First-principles data

Compound	Symmetry	Case	Method	E_form [eV]
AsOF	Pna21	neutral O vacancy, 24-atom cell, from the pure elements	r²SCAN+D3(BJ)	3.24
GeSi11	P31m, trigonal	neutral vacant silicon site (Va_Si) (site 5 of 5), 36-atom cell, Si-rich	GGA-PBEsol	3.15